Calculated properties

| compound | symmetry | case | method | remark | result |
|---|---|---|---|---|---|
| Sr4BiTaV6O22 | P1 | - | r²SCAN | the magnetic order is undecided | largest atomic magnetic moment 0.61 μB; μ0M 0.05 T; energy gain of the FM state over the most stable alternative spin configuration 0.0 meV per magnetic atom |
| Ce4Sn3O4 | Amm2, orthorhombic | - | r²SCAN | - | E_form -2.5 eV per atom |
| Pb2CdO2Br2 | C2/m, monoclinic | - | HSE | - | theoretical direct band gap 3.31 eV |
| SbSe2 | R-3m, rhombohedral | - | r²SCAN+D4 | - | bulk modulus 36 GPa |
| Sc6GeS5 | C2/m | (10-1) surface | r²SCAN | - | NH3 adsorption energy ΔE_ads in the molecular state from r2SCAN -0.92 eV |
| Zr3Al2N | P4_132, cubic | neutral vacant nitrogen site, N-rich | r²SCAN | - | formation energy 4.2 eV |
| bismuth arsenide (BiAs) | R3m, rhombohedral | (01-15) slab | r²SCAN+D4 | - | specific surface energy 0.5 J/m2 |
| Sc3GaO6 | R-3 | - | HSE | - | theoretical electronic band gap 6.3 eV |
| LiNbO3-type ZnSnO3 | R3c | - | r²SCAN | - | flatness of the equilibrium crystal shape 1.04 |
| Cs2BaNb2O7 | Fmm2 | - | r²SCAN | - | net spin moment 0.0 μB/atom |
| Y3GaO6 | Cmc2_1, orthorhombic | - | r²SCAN | - | net spin moment 0.0 μB/atom |
| (112) Mo4N3 surface | I4/mmm, tetragonal | - | r²SCAN | perhaps lowered by a distortion | specific surface energy 1.2 J/m2 |